Calculated properties

compound	system	functional	result
bare anatase TiO2(101)	ordered monolayer of the phosphonic acid C11H26NO3P (R-PO(OH)2 → RPO3H* + H*, R = 11-aminoundecyl, H* on a surface anion), 3.45 molecules per nm², 2 per cell	rev-vdW-DF2	no. of gauche bonds in tails 0 per cell; average number of bonds formed with the substrate 1.5 per molecule; mean molecule–substrate oxygen–titanium bond distance 2.00 Å
bare Ag(111)	ordered monolayer of the phosphonic acid C8H19O3P (R-PO(OH)2 → RPO3* + H2, R = octyl), 4.63 molecules per nm², 1 per cell	rev-vdW-DF2	no. of gauche bonds in tails 0 per cell; average number of bonds formed with the substrate 7 per molecule; mean molecule–substrate oxygen–silver bond distance 2.40 Å